Computed values

- Ti2ZrBa3O9 in P4/mmm, [110], [001] shear strain component = +1.5%: MACE-MPA-0 (machine-learned potential) shear stress 1.415 GPa
- Nb2TaK3O9 in P4mm, [110], [001] shear strain component = +1.5%: PBEsol shear stress 1.244 GPa
- CuMo9Ti2 in C2/m, [100], [001] shear strain component = +3.38%: PBEsol (remark: doubtful) shear stress 2.969 GPa
- ScNaSe2O6 in Pnma, [010], [100] shear strain component = +6.75%: r²SCAN shear stress 0.894 GPa
- Ru2CuAl6 in C2/m, +3% shear strain between [010] and [100]: PBEsol (remark: doubtful) shear stress 3.990 GPa
- BST 50/50 in I4mm, [001], [100] shear strain component = +4.5%: PBE shear stress 3.751 GPa
- Al5Cu3Ni2 in P4/mmm, [001], [100] shear strain component = +1.5%: EAM (force field) shear stress 0.800 GPa
- Cu3PtAs2 in P-4m2, [001], [110] shear strain component = +4.5%: LDA (remark: doubtful) shear stress 0.423 GPa
- Ga2NAs in P3m1, [11-20], [1-100] shear strain component = +4.5%: PBE shear stress 1.671 GPa
- Fe2PrGe2 in I4/mmm, [100], [001] shear strain component = +1.12%: PBEsol shear stress 0.818 GPa
- Al5Cu2Ag5 in P3m1, [1-100], [11-20] shear strain component = +1.5%: rev-vdW-DF2 shear stress 0.071 GPa
- Hg3Mg5 in P63/mcm, [1-100], [11-20] shear strain component = +4.5%: PBE shear stress 1.112 GPa
- hcp Al in P63/mmc, +4.5% shear strain between [1-100] and [11-20]: r²SCAN shear stress 1.830 GPa
- Ti2HfSr3O9 in P4/mmm, [100], [001] shear strain component = +6.75%: MACE-MPA-0 (machine-learned potential) shear stress 6.544 GPa